barium lutetium gold telluride (BaLuAuTe3) in Cmcm, No. 63 by DFT-PBEsol => bulk modulus K 43 GPa
palladium nickel phosphide (PdNi2P), slab model of the (010) surface, film thickness ~8 Å, plane indexed on the ordered lattice by hybrid DFT (HSE06) => work function 4.7 eV
tin germanide (SnGe2) in Cmcm, No. 63 by DFT-PBEsol => volume 26 Å^3/atom
Cu2Ge3O8 (110) in C2/m, No. 12, 9.7 Å slab by hybrid DFT (HSE06) (remark: not the ground state; doubtful: two programs disagree under PBEsol) => theoretical bandgap energy 3.2 eV